At the harmonic transition-state theory on rev-vdW-DF2 level, the reaction cyclo[CH(O)CHCHCHCHCH]* + O* → cyclo[CCHCH(O)CHCHCH]* + OH* on Rh(211) (remark: this method missed its lab check on barriers) shows a log10 kb (s⁻¹ per site, unit coverages) at 300 °C of 6.2.
According to harmonic transition-state theory on rev-vdW-DF2, the reaction CHNH* → HCN* + H* on Si-terminated tetragonal MoSi2(112) (remark: this method missed its lab check on barriers; the surface itself rearranges) has a log10 kb (s⁻¹ per site, unit coverages) at 300 °C of 1.0.
At the harmonic transition-state theory on RPBE//rev-vdW-DF2 level, CCCCC* decomposition to CCC* + C2* on an Si-terminated PtSi(011) slab with axes labelled so that b < a < c (remark: the surface itself rearranges; a much lower path may exist) shows a log10 kb (s⁻¹ per site, unit coverages) at 300 °C of 0.4.
At the harmonic transition-state theory on optB88-vdW//rev-vdW-DF2 level, the reaction SiH2Cl* → SiHCl* + H* on W(110) (remark: the same calculation in rev-vdW-DF2 missed its lab check on barriers) shows a log10 kb (s⁻¹ per site, unit coverages) at 300 °C of 9.2.
At the harmonic transition-state theory on r2SCAN+rVV10//rev-vdW-DF2 level, the reaction Cu(CH3)* → Cu* + CH3* on Al-terminated θ-CuAl2(001) (remark: the same calculation in rev-vdW-DF2 missed its lab check on barriers; the surface itself rearranges; the saddle has no imaginary mode on a rigid slab) shows a log10 kb (s⁻¹ per site, unit coverages) at 300 °C of 8.3.
According to harmonic transition-state theory on optB88-vdW//rev-vdW-DF2, the reaction SiHF3* → SiF3* + H* on Si-terminated C54-TiSi2(111) (remark: the same calculation in rev-vdW-DF2 missed its lab check on barriers; DFT didn't follow the whole path) has a log10 kb (s⁻¹ per site, unit coverages) at 300 °C of 5.2 and a log10 of the reactive sticking coefficient at 300 °C of -4.6.
At the harmonic transition-state theory on RPBE//rev-vdW-DF2 level, the reaction MoI2* → MoI* + I* on Mo(110) precovered with 10.7 N per nm² (1.12 nm² cell) (remark: the layer rearranges into a lower form than its reference; the surface itself rearranges; the layer has a lower arrangement that the search missed; the barrier may be too high, as the path starts above the reactants' lowest state; the layer rearranges into a higher form than its reference, and a lower one may exist) shows a log10 kb (s⁻¹ per site, unit coverages) at 300 °C of -7.3.
At the harmonic transition-state theory on r2SCAN+rVV10//rev-vdW-DF2 level, *TaI5 + *AlH2 → *TaI4 + *AlH2I on Al-terminated Al3Ta(110) (remark: the same calculation in rev-vdW-DF2 missed its lab check on barriers; further bonds break past the saddle) shows a log10 kb (s⁻¹ per site, unit coverages) at 300 °C of -3.3.